{"compound": "DyPdCu3Au", "space_group": "R3m", "method": "HSE", "remark": "doubtful", "mean density of states in a window of roughly ±0.2 eV centred on E_F [states/eV per atom]": 0.389}